Calculated properties

| formula | symmetry | case | theory | remark | ⁹¹Zr hyperfine interaction tensor eigenvalue closest to zero [MHz] | ⁹¹Zr hyperfine interaction tensor eigenvalue of second-largest magnitude [MHz] | A(⁹¹Zr) principal value (largest in magnitude) [MHz] |
|---|---|---|---|---|---|---|---|
| monoclinic ZrO2 | P21/c | F on O's site next to N on O's site, charge +1, spin 1/2, on the O site with 3 Zr at a mean 2.09 Å and the O site with 3 Zr at a mean 2.09 Å, about C1 symmetry, nucleus: Zr with 5 O at 2.04 to 2.23 Å, 1 F at 2.20 Å and 1 N at 2.20 Å, 2.2 Å from the atom with the most spin | HSE06 | this charge is never the stable one; the isotropic part is numerically unsure by about 3 MHz; the isotropic part lacks core polarization | 10.0 | 10.6 | 12.0 |